Computed values

Ga2LaSi2 (No. 164)
functional: PBEsol
DOS within ~0.4 eV of E_F: 0.376 states/eV per atom

LuLaO2 (R-3m)
functional: PBEsol
DOS within ~0.4 eV of E_F: 0.294 states/eV per atom

Cu3Au (No. 194), neutral Cu vacancy, calculated in a cell of 24 atoms
functional: PBEsol
DOS within ~0.4 eV of E_F: 0.315 states/eV per atom

WTaGeSi3 (No. 99), vanadium atom occupying a W lattice site, 1 in every 4 substituted
functional: PBEsol
DOS within ~0.4 eV of E_F: 0.266 states/eV per atom